Calculated properties

Within LDA, Co2InSb (space group P21) (+1.5% uniaxial strain along [001], other dimensions held) (remark: doubtful: the average over energy may be far from the value at the Fermi level itself, and can even change the other way) is found to have a density of states within about 0.2 eV of the Fermi energy of 0.648 states/eV per atom.